Computed values

a-InGaZnO₄ cooled at a rate of 270 × 10¹² K/s, O atom (of a hydroxyl; neighbours In at 2.15 Å (which has 5 O), In at 2.19 Å (6 O); H at 0.972 Å; 0.97 Å from the defect) at interstitial H (charge +1; as a hydroxyl; nearest metals Zn at 2.6 Å, In at 2.6 Å, In at 2.7 Å, Ga at 3.4 Å and Ga at 3.4 Å) by LAK ΔSCF on r²SCAN geometries (remark: a learned potential made the glass; without the cell's charged background, about 0.2 eV higher per unit of positive charge) → core-electron binding energy shift ΔCEBE of O 1s from the O mean in the defect-free film 1.88 eV